* ZrWN<sub>2</sub> (Pmma): r2SCAN density of states within about 0.2 eV of the Fermi level 0.277 states/eV per atom
* FePbAgF<sub>6</sub> (P-31c): PBE+U formation energy -2.4 eV per atom
* HfAl<sub>2</sub>BaO<sub>6</sub> (R32): SevenNet-l3i5+D3(BJ) (machine-learned potential) lowest optical phonon at the zone centre (negative if imaginary) -245.3 cm⁻¹
* HfBe<sub>5</sub> (P6/mmm): vdW-DF-cx formation energy -0.2 eV per atom
* ordered Ta<sub>0.25</sub>Nb<sub>0.75</sub>P (Pmm2): MACE-MPA-0+D3(BJ) (machine-learned potential) formation energy -1.0 eV per atom
* TaBiO<sub>4</sub> (Cmmm): vdW-DF-cx hole mass (harmonic mean over directions) 0.408 m_e
* Ga3B3N5As (Cm), +0.8% uniaxial strain along [100]: PBE+D3(BJ) calculated band gap 0.6 eV
* Hf<sub>3</sub>S<sub>5</sub>Se (P3m1): r2SCAN+rVV10 formation energy -1.8 eV per atom